We ran r2SCAN+rVV10 on iPrOH adsorbed on bare anatase TiO2(101) (coverage 0.86 per nm², intact) and found that its shortest bond from adsorbate O to surface Ti is 2.20 Å, its shortest hydrogen bond (O-H···O, from the adsorbate's H to the acceptor) is 2.30 Å, its largest change in C-O bond length on adsorption is 0.032 Å and its largest change in O-H bond length on adsorption is 0.011 Å.

We ran rev-vdW-DF2 on the OH adsorbate on the N/Ti-terminated TiN(100) facet and found that its shortest bond from adsorbate O to surface Ti is 1.87 Å and its O-H bond length within the adsorbate is 0.97 Å.